crystal; case; functional; remark; electron transfer from the lower layer to the upper [×10¹² cm⁻²]
a parallel bilayer of H-MoTe2 in AbA BcB stacking; under a vertical pressure of 2 GPa, sites lettered from the bottom, anions in capitals; r2SCAN+rVV10; not checked against measurements; 2.64
bilayer 3R-WS2 with stacking sequence AbA-BcB from bottom to top; 2 GPa pressure applied perpendicular to the layers, first letter is the lowest site, anion sites in capitals; r2SCAN+rVV10; not checked against measurements; 2.77